vdW-DF-C09 predicts that a neutral strontium vacancy (V_Sr) (10-fold site) in Sr3AlO4H (space group #140) (36-atom cell, from the pure elements) (remark: doubtful: it includes the strain energy of another functional's geometry) has an E_f of 8.83 eV. HSE06 gives a neutral gallium vacancy (V_Ga) (site 1 of 4) in In3Ga4Sb7 (space group #1) (28-atom cell, from the pure elements) (remark: doubtful: it includes the strain energy of another functional's geometry) an E_f of 2.85 eV. BLYP gives a neutral Ir interstitial in SrNbIr2Al (space group I-4m2) (25-atom cell, from the pure elements) (remark: doubtful: it includes the strain energy of another functional's geometry) an E_f of 2.33 eV. optB86b-vdW predicts that a neutral indium-on-phosphorus antisite (In_P) (site 4 of 6) in In7GaP6As2 (space group #6) (32-atom cell, from the pure elements) (remark: doubtful: it includes the strain energy of another functional's geometry) has an E_f of 2.08 eV. HSE06+D3(BJ) gives neutral hydrogen at an interstitial site (H_i) in InGa7Te2Se6 (space group #156) (48-atom cell, from the pure elements) (remark: doubtful: it includes the strain energy of another functional's geometry) an E_f of 1.90 eV. HSE06 gives a neutral manganese vacancy (V_Mn) in Nb5Mn (space group #123) (24-atom cell, Nb-rich) (remark: doubtful: it includes the strain energy of another functional's geometry) an E_f of 2.63 eV. r2SCAN+rVV10 predicts that a neutral nickel vacancy (V_Ni) in Fe2CoNi (space group #8) (36-atom cell, from the pure elements) (remark: doubtful: it includes the strain energy of another functional's geometry) has an E_f of 1.78 eV. vdW-DF3-opt1 predicts that a neutral sulfur vacancy (V_S) in Cu3TeS3F (space group #160) (32-atom cell, from the pure elements) (remark: doubtful: it includes the strain energy of another functional's geometry) has an E_f of 1.39 eV. r2SCAN+rVV10 gives the neutral nickel self-interstitial (Ni_i) in Zr3Ti4NiSi8 (space group #6) (32-atom cell, from the pure elements) an E_f of -0.51 eV. GGA-PBEsol gives a neutral nitrogen vacancy (V_N) (next to 5 Hf and 1 Ti) in Hf6TiN7 (space group #148) (28-atom cell, from the pure elements) (remark: doubtful) an E_f of 3.30 eV. r²SCAN gives a neutral zirconium-on-titanium antisite (Zr_Ti) (site 1 of 3) in ZrTi3NbN5 (space group #160) (40-atom cell, from the pure elements) an E_f of 0.11 eV. r²SCAN gives a neutral arsenic vacancy (V_As) (site 3 of 4) in InGa3As4 (space group #6) (32-atom cell, from the pure elements) an E_f of 2.95 eV.